First-principles data

When Ti3GeO8 in P2/m is calculated with HSEsol, the computed band gap is 3.25 eV.
When Sc3CuGe3 in C2/m, No. 12 is calculated with DFT (r2SCAN), the bulk modulus is 103 GPa.
We ran r2SCAN+rVV10 on Ta8Ru in I4/mmm, No. 139 and found that its magnetic moment is 0.00 μB per atom.
When the Lu3Al(21-30) surface in P63/mmc, No. 194 is calculated with DFT (r2SCAN), the surface energy is 1.32 J/m².
When the (10-11) surface of Hf3ZrN4 in P-6m2 is calculated with DFT (r2SCAN), the surface energy is 2.24 J/m².
When SbSe2 in C2/m, No. 12 is calculated with full matrix elements in PBEsol, on HSE06's bands (remark: not converged), the hole mobility from full matrix elements is 170 cm²/(V s).
We ran DFT (r2SCAN) on Fe13Co3 in Pm-3m, No. 221 and found that its shear modulus is 90 GPa and its Young's modulus is 234 GPa.
When Sc2SnSb in R-3m, No. 166 is calculated with DFT (r2SCAN), the width of the hyperbolic range of photon energy is 0.01 eV, the chroma C* is 4, the lightness L* is 72.8, the redness a* is -4, the yellowness b* is 0.0 and the least plasma energy over polarisations is 2.36 eV.
We ran r2SCAN+rVV10 on the Cs2TeS2(001) surface in Cmc21, No. 36 and found that its surface energy is 0.28 J/m².
We ran DFT (r2SCAN) on Au2Ga3 in P63/mmc, No. 194 and found that its magnetic moment is 0.00 μB per atom.
We ran HSE06, without spin-orbit coupling on Zn3BeO4 in I-42m and found that its computed band gap in the photodiode is 3.39 eV.
When YZrN2 in R-3m, No. 166 is calculated with anisotropic Eliashberg theory in r2SCAN, the superconducting temperature by anisotropic Eliashberg theory in r2SCAN, with any correction for spin-orbit coupling is 2.0 K.
When Zr6ON2 in Pnnm, No. 58 is calculated with DFT (r2SCAN), the spread of the superconducting gap over the Fermi surface in r2SCAN is 48 %, the coherence length without defects in r2SCAN is 40 nm, the London penetration depth without defects in r2SCAN is 112 nm, the product of λ and the phonons' mean square energy in r2SCAN is 539 meV² and the logarithmic mean energy of the phonons that couple is 23.2 meV.
We ran DFT (r2SCAN) on Er2Mg2Ru in I4/mmm, No. 139 and found that its resistivity at 300 K of a square wire 8 nm wide in r2SCAN, with any correction for spin-orbit coupling is 18.5 μΩ cm, its Drude lifetime of the electrons at 300 K in r2SCAN, with any correction for spin-orbit coupling is 19.1 fs, its phonon-limited resistivity at 77 K by Ziman's formula is 1.83 μΩ cm, its plasma energy in r2SCAN, with any correction for spin-orbit coupling is 4.73 eV, its rise of the phonon-limited resistivity with temperature at 300 K in r2SCAN, with any correction for spin-orbit coupling is 0.361 % per K and its ratio of the highest to the lowest resistivity by direction in r2SCAN, with any correction for spin-orbit coupling is 1.44.
When CuScSe2 in C2/m, No. 12 is calculated with DFT (r2SCAN), the formation energy is -1.29 eV per atom.
We ran hybrid DFT (HSE06) on BaBe2P2 in I4/mmm, No. 139 and found that its computed band gap is 0.82 eV.
We ran r2SCAN+D4 on ordered AuTe0.5S0.5 in Cm, No. 8 and found that its formation energy is -0.08 eV per atom.
When Ca2Ti3O8 in C2/m (gap: HSE06, wavelength: 589, thickness: 500) is calculated with an independent-particle absorption spectrum (r2SCAN, shifted to HSE06's gap), the computed height of the onset of absorption above the band gap is 0.24 eV, the refractive index at 589 nm is 2.12 and the birefringence at 589 nm is 0.139.
When Ba3IrO6 in C2/m, No. 12 is calculated with hybrid DFT (HSE06), the computed band gap is 1.95 eV.
When Ca2Pt2Ge in C2/c, No. 15 is calculated with DFT (r2SCAN), the formation energy is -1.04 eV per atom.
We ran strained cells' stresses (r2SCAN) on K2AuSb in Cmcm, No. 63 and found that its longitudinal modulus, as AMSET was given it is 30 GPa.
We ran r2SCAN, with independent particles on ThPtAg in Cmcm, No. 63 and found that its film's extinction coefficient k at 248 nm is 2.14 and its film's refractive index n at 248 nm is 1.96.
We ran DFT (r2SCAN) on La2InO2 in I4/mmm, No. 139 (remark: without scattering by spins) and found that its lattice thermal conductivity along a at 300 K by the Boltzmann equation in r2SCAN is 4.28 W/(m K), its lattice thermal conductivity along b at 300 K by the Boltzmann equation in r2SCAN is 4.28 W/(m K), its lattice thermal conductivity along c at 300 K by the Boltzmann equation in r2SCAN is 1.17 W/(m K), its mean lattice thermal conductivity with one isotope of each element at 300 K by the Boltzmann equation in r2SCAN is 3.25 W/(m K) and its lattice thermal conductivity in its best direction at 300 K by the Boltzmann equation in r2SCAN is 4.28 W/(m K).
We ran Boltzmann equation in r2SCAN, with Be's mass set to 27 on BeGeP2 in I-42d (temperature: 300, mass of: Be, mass: 27.0) and found that its mean lattice thermal conductivity at 300 K by the Boltzmann equation in r2SCAN, with one element's mass changed is 49.58 W/(m K), its lattice thermal conductivity in its best direction at 300 K by the Boltzmann equation in r2SCAN, with one element's mass changed is 52.19 W/(m K), its lattice thermal conductivity in its worst direction at 300 K by the Boltzmann equation in r2SCAN, with one element's mass changed is 48.27 W/(m K), its ratio of the best direction's lattice thermal conductivity to the worst's at 300 K by the Boltzmann equation in r2SCAN, with one element's mass changed is 1.08, its mean lattice thermal conductivity with one isotope of each element at 300 K by the Boltzmann equation in r2SCAN, with one element's mass changed is 53.26 W/(m K) and its mean width of the phonons, as a share of their frequency, at 300 K by the Boltzmann equation in r2SCAN, with one element's mass changed is 0.40 %.